Simulation summary

r²SCAN gives GaAl₂P₂Sb (space group I4̄m2, No. 119) (+1% (001) biaxial strain) a lowest optical-branch frequency at the BZ center (negative for an imaginary mode) of 84.75 cm-1, a Tr(κ_L)/3 at 300 K of 30.09 W m⁻¹ K⁻¹, a κ_L perpendicular to c at 300 K of 35.35 W m⁻¹ K⁻¹ and a lattice thermal conductivity (κ_xx + κ_yy + κ_zz)/3 at 300 K with one isotope per element of 31.07 W m⁻¹ K⁻¹.
r²SCAN predicts that FeCo₂In₄ (space group I4/mmm, No. 139) (remark: doubtful) has a lowest optical-branch frequency at the BZ center (negative for an imaginary mode) of 37.34 cm-1.